DFT results

According to ωB97M-V//r²SCAN+rVV10, H2O adsorbed on a full inhibitor layer of CF3COOH (bound by CF3COOH + OH* → C2O2F3* + H2O; 3.4 per nm²) on amorphous SiO2 with 4.1 OH per nm² (1.45 nm² cell) (remark: r2SCAN+rVV10 missed its lab check on layers' densities and losses; one patch of a glass that a learned potential made; the slab has a lower form) has a ΔE_ads for the molecularly adsorbed state (negative = stable) of -0.54 eV.
According to transition-state theory on rev-vdW-DF2//r²SCAN+rVV10, the reaction [C6H6N]* + AlCl3 → Cl* + [C6H6N]AlCl2* at a full inhibitor layer of aniline (bound by aniline → C6H6N* + ½ H2; 2.7 per nm²) on clean W(110) (1.48 nm² cell, gas at 10 Pa) (remark: not checked against measurements; the product can fall back, so it assumes a further step that takes 1 s; with estimated vibrations) has a log10 of the net rate per site in s⁻¹ at 150 °C, ignoring competing reactions of -3.7, a log10 of the net rate per site in s⁻¹ at 250 °C, ignoring competing reactions of -3.0 and a log10 of the net rate per site in s⁻¹ at 350 °C, ignoring competing reactions of -3.0.
According to rev-vdW-DF2//r²SCAN+rVV10, the reaction [C8H18O3P]H* + MoCl5 → [C8H18O3P]MoCl4* + HCl at a full inhibitor layer of octylphosphonic acid (bound by OctPO3H2 → OctPO3H2*; 4.5 per nm²) on amorphous Al2O3 surface with an OH density of 7.2 nm⁻² (1.11 nm² cell) (remark: not checked against measurements; a chelated product may be lower; one patch of a glass that a learned potential made; the reference layer relaxed to a lower form; the slab has a lower form) has a ΔE_r for non-interacting reactants going to non-interacting products of 1.98 eV.
At the transition-state theory on rev-vdW-DF2//r²SCAN+rVV10 level, the reaction O-H* + MoO2Cl2 → O-MoO2Cl* + HCl at a full inhibitor layer of butylphosphonic acid (bound by BuPO3H2 + OH* → PC4H10O3* + H2O; 1.4 per nm²), less one molecule per cell, on amorphous WO3 with an OH density of 4.1 nm⁻², as a model of native W oxide (1.46 nm² cell, gas at 10 Pa) (remark: not checked against measurements; a lower path may exist; from a constrained structure, not a true saddle; one patch of a glass that a learned potential made; the constraint may raise the top; with estimated vibrations) shows a log10 of the first-order rate constant for reaction of the adsorbed species, in s⁻¹, at 400 °C of 7.4.
At the transition-state theory on optB88-vdW//r²SCAN+rVV10 level, the reaction Ru(tmm)(CO)3 → Ru(tmm)(CO)2* + CO* (Ru(tmm)(CO)3 = tricarbonyl(trimethylenemethane)ruthenium) at a full inhibitor layer of imidazole (bound by imidazole → C3H3N2* + ½ H2; 6.1 per nm²), less one molecule per cell, on clean Cu(111) (1.48 nm² cell, gas at 10 Pa) (remark: not checked against measurements; a surface atom is drawn up, over an unknown barrier; an unconfirmed saddle; the product can fall back, so it assumes a further step that takes 1 s; with estimated vibrations) shows a log10 of the net rate per site in s⁻¹ at 150 °C, ignoring competing reactions of -24.0, a log10 of the net rate per site in s⁻¹ at 250 °C, ignoring competing reactions of -21.9 and a log10 of the net rate per site in s⁻¹ at 350 °C, ignoring competing reactions of -20.5.
According to optB88-vdW//r²SCAN+rVV10, tetrakis(dimethylamido)hafnium adsorbed on a full inhibitor layer of butanethiol (bound by BuSH + OH* → C4H9S* + H2O; 5.8 per nm²) on La2O3(0001) (hexagonal, hydroxylated, 10.0 OH/nm²) (1.20 nm² cell) (remark: not checked against measurements; the slab has a lower form; the surface has many forms, and lower ones may exist) has a ΔE_ads for the molecularly adsorbed state (negative = stable) of -0.86 eV.
At the RPBE//r²SCAN+rVV10 level, butanal adsorbed on bare cubic TaN(100), distorted (1.54 nm² cell) (remark: not checked against measurements; a bond of the adsorbed molecule is much longer than in the gas; its electronic state is in doubt; the ideal slab's distortion is peculiar to this cell) shows a ΔE_ads for the molecularly adsorbed state (negative = stable) of -1.14 eV.
At the rev-vdW-DF2//r²SCAN+rVV10 level, the reaction [C7H5O2]* + Ru(tmm)(CO)3 → [C7H5O2]Ru(tmm)(CO)2* + CO (Ru(tmm)(CO)3 = tricarbonyl(trimethylenemethane)ruthenium) at a full inhibitor layer of benzoic acid (bound by PhCOOH → C7H5O2* + ½ H2; 1.9 per nm²) on clean Ru(0001) (1.57 nm² cell) (remark: not checked against measurements; an unconfirmed saddle) shows a transition-state energy relative to the separated reactants of 1.32 eV and an E_a from the adsorbed state of 1.86 eV.
According to transition-state theory on ωB97M-V//r²SCAN+rVV10, the reaction Zr(NMe2)4 → Zr(NMe2)3* + NMe2* (Zr(NMe2)4 = tetrakis(dimethylamido)zirconium) at a full inhibitor layer of aniline (bound by aniline + OH* → C6H6N* + H2O; 2.3 per nm²), less one molecule per cell, on hydroxylated monoclinic ZrO2(-111), with 4.5 bridging OH per nm² (1.33 nm² cell, gas at 10 Pa) (remark: not checked against measurements; with estimated vibrations) has a log10 of the first-order rate constant for reaction of the adsorbed species, in s⁻¹, at 250 °C of 4.8.
According to transition-state theory on optB88-vdW//r²SCAN+rVV10, the reaction O-[C4H12NSi]* + Hf(NMe2)4 → O-Hf(NMe2)3* + [C4H12NSi]NMe2 (Hf(NMe2)4 = tetrakis(dimethylamido)hafnium) at a full inhibitor layer of bis(dimethylamino)dimethylsilane (bound by SiMe2(NMe2)2 + H* → SiC4H12N* + C2H7N; 2.0 per nm²), less one molecule per cell, on a-MoO3 with 4.1 OH/nm² (Mo native oxide model) (1.46 nm² cell, gas at 10 Pa) (remark: not checked against measurements; a structure isn't fully relaxed; from a constrained structure, not a true saddle; its electronic state is in doubt; may be too low, as electrons probably enter the slab's coarsely sampled conduction band; one patch of a glass that a learned potential made; with estimated vibrations) has a log10 of the first-order rate constant for reaction of the adsorbed species, in s⁻¹, at 250 °C of -5.8.
According to transition-state theory on rev-vdW-DF2//r²SCAN+rVV10, the reaction [C7H7N]H* + Hf(NMe2)4 → [C7H7N]Hf(NMe2)3* + HNMe2 (Hf(NMe2)4 = tetrakis(dimethylamido)hafnium) at a full inhibitor layer of p-toluidine (bound by toluidine + OH* → C7H8N* + H2O; 4.2 per nm²), less one molecule per cell, on amorphous HfO2 surface with an OH density of 6.7 nm⁻² (1.19 nm² cell, gas at 10 Pa) (remark: not checked against measurements; an unconfirmed saddle; one patch of a glass that a learned potential made; other bonds change too; with estimated vibrations) has a log10 of the net rate per site in s⁻¹ at 150 °C, ignoring competing reactions of -23.0, a log10 of the net rate per site in s⁻¹ at 250 °C, ignoring competing reactions of -19.8 and a log10 of the net rate per site in s⁻¹ at 350 °C, ignoring competing reactions of -17.6.
At the transition-state theory on rev-vdW-DF2//r²SCAN+rVV10 level, the reaction MoF6 → MoF4* + F* + F* on clean Ta(110) (1.23 nm² cell, gas at 10 Pa) (remark: this method missed its lab check on sticking probabilities; an upper limit; no saddle was found) shows a decadic logarithm of the reaction probability per incident molecule at 250 °C of 0.0.